Simulation summary

| compound | case | functional | remark | log10 of an upper bound on the rate constant in s⁻¹ (300 °C, in 100 Pa of N2) |
|---|---|---|---|---|
| gas-phase reaction Al(CH3CH(CH2)CH3)2(EtCp) → Al(CH3CH(CH2)CH3)(EtCp) + CH3CH(CH2)CH3 | - | a collision-limit estimate on CCSD(T)//PBE0-D3(BJ) with Lindemann falloff | not checked against measurements | -7.4 |
| gas-phase reaction Ni(PF3)4 → Ni(PF3)3 + PF3 | - | a collision-limit estimate on ωB97M(2)//PBE0-D3(BJ) with Lindemann falloff | not checked against measurements | 3.6 |
| gas-phase reaction Al(C2H5)2(MeCp) → Al(C2H5)2 + MeCp | - | a collision-limit estimate on ωB97M-V//PBE0-D3(BJ) with Lindemann falloff | not checked against measurements | -10.6 |
| gas-phase reaction cyclo[C(CHCH2)CHCHCHCHCH] → cyclo[C(CCH2)CHCHCHCHCH] + H | - | a collision-limit estimate on PBE0-D3(BJ) with Lindemann falloff | not checked against measurements | -20.5 |
| the gas-phase reaction SiH3N(CH3)2 → SiH3NCH3 + CH3 | - | a collision-limit estimate on CCSD(T)//PBE0-D3(BJ) with Lindemann falloff | not checked against measurements | -12.9 |
| gas-phase reaction Mo(C6H6)2 → Mo(C6H6) + C6H6 | - | a collision-limit estimate on ωB97M-V//PBE0-D3(BJ) with Lindemann falloff | not checked against measurements; unsure, as CCSD(T) disagrees | -10.8 |
| the gas-phase reaction Zn(C2H5)Cl → Zn(C2H5) + Cl | - | a collision-limit estimate on PBE0-D3(BJ) with Lindemann falloff | not checked against measurements | -23.6 |
| gas-phase reaction Rh(EtCp)(chd) → Rh(EtCp) + chd | chd: 1,3-cyclohexadiene | a collision-limit estimate on CCSD(T)//PBE0-D3(BJ) with Lindemann falloff | not checked against measurements; the products need a change of spin | -11.8 |
| gas-phase reaction NbF4 → NbF3 + F | - | a collision-limit estimate on PBE0-D3(BJ) with Lindemann falloff | not checked against measurements; a ground state's spin is unsure | -32.4 |
| gas-phase reaction Co(tmeda)Cl2 → Co(tmeda)Cl + Cl | tmeda: tetramethylethylenediamine | a collision-limit estimate on ωB97M(2)//PBE0-D3(BJ) with Lindemann falloff | not checked against measurements | -18.5 |
| gas-phase reaction Pt(CH3)3Cp → Pt(CH3)2Cp + CH3 | - | a collision-limit estimate on ωB97M-V//PBE0-D3(BJ) with Lindemann falloff | not checked against measurements | -1.1 |
| gas-phase reaction SiBrCl3 → SiCl3 + Br | - | a collision-limit estimate on PBE0-D3(BJ) with Lindemann falloff | not checked against measurements | -17.6 |
| gas-phase reaction Al(MeCp)(CH3)2 → Al(MeCp)(CH3) + CH3 | - | a collision-limit estimate on ωB97M-V//PBE0-D3(BJ) with Lindemann falloff | not checked against measurements | -11.7 |
| gas-phase reaction Al(C2H5)Br2 → Al(C2H5)Br + Br | - | a collision-limit estimate on PBE0-D3(BJ) with Lindemann falloff | not checked against measurements | -20.1 |
| the gas-phase reaction cyclo[CH(SiH3)CHCHCHCH] → Cp + SiH3 | - | a collision-limit estimate on ωB97M-V//PBE0-D3(BJ) with Lindemann falloff | not checked against measurements | -8.4 |
| gas-phase reaction N2O → N2 + O | - | a collision-limit estimate on r²SCAN-D4//PBE0-D3(BJ) with Lindemann falloff | not checked against measurements; the products need a change of spin | -10.2 |
| gas-phase reaction CHCCHCCF2 → CHCCHCCF + F | - | a collision-limit estimate on CCSD(T)//PBE0-D3(BJ) with Lindemann falloff | not checked against measurements | -23.5 |
| gas-phase reaction Al(C2H5)2F → Al(C2H5)2 + F | - | a collision-limit estimate on PBE0-D3(BJ) with Lindemann falloff | not checked against measurements | -41.6 |
| gas-phase reaction MoCl3 → MoCl2 + Cl | - | a collision-limit estimate on CCSD(T)//PBE0-D3(BJ) with Lindemann falloff | not checked against measurements | -20.7 |
| gas-phase reaction CH3N(CH3)CCH → CH3NCCH + CH3 | - | a collision-limit estimate on r²SCAN-D4//PBE0-D3(BJ) with Lindemann falloff | not checked against measurements | -2.6 |
| gas-phase reaction NHCHCHNH → NHCHCNH + H | - | a collision-limit estimate on CCSD(T)//PBE0-D3(BJ) with Lindemann falloff | not checked against measurements | -19.5 |
| gas-phase reaction SiHCl3 → SiCl3 + H | - | a collision-limit estimate on CCSD(T)//PBE0-D3(BJ) with Lindemann falloff | not checked against measurements | -19.6 |
| the gas-phase reaction Ir(acac)3 → Ir(acac)2(CH3) + CH3C(O)CHCO | acac: acetylacetonate | transition-state theory on ωB97M-V//PBE0-D3(BJ) with Lindemann falloff | this method missed its lab check on main-group rates; a bond opens before this saddle, over an unknown barrier | -19.8 |
| gas-phase reaction Al(EtCp)Cl2 → AlCl2 + EtCp | - | a collision-limit estimate on PBE0-D3(BJ) with Lindemann falloff | not checked against measurements | -9.9 |
| the gas-phase reaction SiF(CH3)3 → SiF(CH3)2 + CH3 | - | a collision-limit estimate on ωB97M-V//PBE0-D3(BJ) with Lindemann falloff | not checked against measurements | -18.0 |
| gas-phase reaction Al(CH3)2F → Al(CH3)2 + F | - | a collision-limit estimate on CCSD(T)//PBE0-D3(BJ) with Lindemann falloff | not checked against measurements | -44.5 |
| gas-phase reaction Ni(CH2CHCH2)Cp → Ni + cyclo[CH(CH2CHCH2)CHCHCHCH] | - | transition-state theory on CCSD(T)//PBE0-D3(BJ) with Lindemann falloff | the same calculation in ωB97M-V missed its lab check on main-group rates; the saddle lies below the separated products; a large T1 diagnostic; a ground state's spin is unsure; the products need a change of spin | -19.9 |
| gas-phase reaction CH3N(CH3)CHCHN(CH3)CH3 → CH3N(CH3)CHCHNCH3 + CH3 | - | a collision-limit estimate on PBE0-D3(BJ) with Lindemann falloff | not checked against measurements | -1.1 |
| gas-phase reaction CH3CHNH → CH2CHNH + H | - | a collision-limit estimate on ωB97M-V//PBE0-D3(BJ) with Lindemann falloff | not checked against measurements | -18.3 |
| gas-phase reaction Ti(CH3)Cl3 → Ti(CH3)Cl2 + Cl | - | a collision-limit estimate on ωB97M(2)//PBE0-D3(BJ) with Lindemann falloff | not checked against measurements | -20.1 |
| gas-phase reaction CH3C(O)CHCO → CH3C(CH)O + CO | - | a collision-limit estimate on PBE0-D3(BJ) with Lindemann falloff | not checked against measurements; a ground state's spin is unsure; the products need a change of spin | -12.6 |
| gas-phase reaction Ir(MeCp)(cod) → Ir(MeCp) + cod | cod: 1,5-cyclooctadiene | a collision-limit estimate on CCSD(T)//PBE0-D3(BJ) with Lindemann falloff | not checked against measurements; the products need a change of spin | -24.7 |